Simulation summary

## gas-phase proton-transfer reaction ZrCl₄ + PH₃ → Zr(PH₂)Cl₃ + HCl
ωB97X-D3(BJ) results
r(Zr–Cl) of the reacting bond in the first reactant: 2.31 Å
first-reactant Mayer bond order for the Zr–Cl bond that undergoes reaction: 1.12
net charge on the Zr atom in reactant 1 by Hirshfeld partitioning: 0.63 e
reacting H-P bond distance in reactant 2: 1.42 Å
Mayer bond order of the second reactant's reacting hydrogen–phosphorus bond: 0.98